First-principles data

Compound; Space group; Case; Theory; Remark; Result
ordered W₀.₇₅Mo₀.₂₅Se₁.₇₅Te₀.₂₅; Pm; neutral missing tungsten atom (site 3 of 3), 24-atom cell, from the pure elements; SevenNet-l3i5 (machine-learned potential); doubtful: it includes the strain energy of another functional's geometry; formation energy E_f 3.2 eV
HoH₂O₂Cl; P2₁/m; (010) surface plane, 5.4 Å film; DFT-PBEsol; -; calculated energy band gap 0.6 eV